Computed values

With LDA, we obtain for a substitutional Sn impurity at the Pt site (SnPt) in sudovikovite (platinum diselenide) (under +2.4% of biaxial strain in the (0001) plane, 1 in 9) a density of states N(E) averaged over approximately EF ± 0.4 eV of 0.304 states/eV per atom.

With PBE, we obtain for TiVGe2Si2 [F222, No. 22] a density of states N(E) averaged over approximately EF ± 0.4 eV of 0.411 states/eV per atom.

With PBE, we obtain for Hf2ZrTiN4 [P2/m] a density of states N(E) averaged over approximately EF ± 0.4 eV of 0.394 states/eV per atom.

Calculations on a substitutional Li impurity at the Cu site (LiCu) (site 5 of 6) in Cu15Al4 [P4/mmm, No. 123] (3.33% Li) with r2SCAN+rVV10 yield a density of states N(E) averaged over approximately EF ± 0.4 eV of 0.292 states/eV per atom.